DFT results

formula, symmetry, system, method, remark, result
Y3MnAl3SiGe, P-6, spins alternating (10-10) planes, DFT-r2SCAN, doubtful: it includes the strain energy of another functional's geometry, energy relative to the ferromagnetic start 7.45 meV per Mn atom
Sc5BiTe4, Immm, -, PET-MAD-S 1.6 (machine-learned potential), -, lowest optical phonon at the zone centre (negative if imaginary) 20.31 cm⁻¹